First-principles data

Task: estimate the r2SCAN+rVV10 result for the (110) crystal face of the monoclinic P21/c polymorph of HfO2 (with water at a chemical potential of -1.5 eV from a free molecule's energy at 0 K, lowest termination found) (remark: this method missed its lab check).
Answer: surface energy 1.58 J/m²

Task: estimate the r2SCAN+rVV10 result for the (111) crystal face of the monoclinic P21/c polymorph of Hf0.5Zr0.5O2 (with water at a chemical potential of -1.0 eV from a free molecule's energy at 0 K, lowest termination found) (remark: this method missed its lab check).
Answer: surface energy 1.10 J/m²

Task: estimate the r2SCAN+rVV10 result for the (110) surface of polar orthorhombic (Pca21) ZrO2 (polar axis c, with water at a chemical potential of -1.5 eV from a free molecule's energy at 0 K, lowest termination found) (remark: this method missed its lab check).
Answer: surface energy 1.49 J/m²

Task: estimate the r2SCAN+rVV10 result for the (100) surface of rock salt (Fm-3m) AlN (bare, lowest termination found) (remark: not checked against measurements).
Answer: surface energy 1.81 J/m²

Task: estimate the r2SCAN+rVV10 result for the (100) surface of anatase (I41/amd) TiO2 (with water at a chemical potential of -1.0 eV from a free molecule's energy at 0 K, lowest termination found) (remark: this method missed its lab check).
Answer: surface energy 0.87 J/m²